Simulation summary

RPBE predicts that the coincidence interface of Si-terminated CoSi2(111) with Ru(0001) (matched at 7:13 surface cells, rotated by 5.2°, Ru strained by 2% and 2%) (remark: not checked against measurements; an idealized interface) has a cleavage work within the CoSi2 film or substrate, leaving its interfacial layer attached of 2.44 J/m2.

DFT (r2SCAN) gives the coincidence interface of Si-terminated CoSi2(111) with β-Si3N4(0001) (coincidence-site match of 4:1 surface cells, θ = 0°, Si3N4 strain -1.2%, -1.2%) (remark: not checked against measurements; an idealized interface) a cleavage work within the CoSi2 film or substrate, leaving its interfacial layer attached of 3.13 J/m2.